Calculated properties

Al3 Ge2 Rh1 Sc3 (P-62m) by r2SCAN -> formation energy per atom -0.93 eV/atom
In3 La2 (P4/mbm) by r2SCAN -> formation energy per atom -0.65 eV/atom